Computed values

Ga₂SeS₄ (C2/m, #12) was studied in LDA (remark: doubtful: the cell and its end members may not have kept one structure), where its energy of mixing from Ga2Se5 and Ga2S5 in the C2/m structure equals -57.57 meV/atom.
Ga₂Se₂S₃ (C2/m, #12) was studied in r2SCAN0 (remark: doubtful: it includes the strain energy of another functional's geometry), where its energy of mixing from Ga2Se5 and Ga2S5 in the C2/m structure equals 2.381 meV/atom.